## Pt₇Cu [Fm-3m, cubic]
LDA results
remark: doubtful
average DOS within approximately ±0.2 eV of the Fermi level: 1.300 states/eV per atom

## Nb₂Al [I4/mcm, tetragonal]
r2SCAN+rVV10 results
average DOS within approximately ±0.2 eV of the Fermi level: 0.619 states/eV per atom